1. orthorhombic Ta2O5 (Pmmn): HSE06 calculated widest gap near the Fermi level 3.862 eV, calculated gap between filled and empty levels 3.862 eV [measured: Ta2O5 (phase not stated): band gap = 4.1 eV (approximate value)]
2. ScAg5O9 (P1), close pair: GGA-PBEsol calculated widest gap near the Fermi level 0.458 eV, calculated gap between filled and empty levels 0.458 eV